At the PBEsol ΔSCF on r2SCAN+rVV10 geometries level, a surface Mg atom (bonded to 3 O, and to F of the adsorbate; 0.6 Å above the adsorbate-free surface's top heavy atom) beside reacted F2 (split into 2 × F (on Mg)) on bare MgO(100) (coverage 0.71 per nm²) (remark: its lab check passed, but had no case like this; other products may be lower) shows a Mg 2p3/2 binding energy shift relative to the substrate peak of 1.20 eV.